DFT results

rev-vdW-DF2 gives CdN6 (P21/c) a ⟨d⟩ from the Cd site to its 4 NNs of 2.336 Å.
r²SCAN predicts that Cd2Ca3As4 (C2/m) has a ⟨d⟩ from the Cd site to its 4 NNs of 2.721 Å.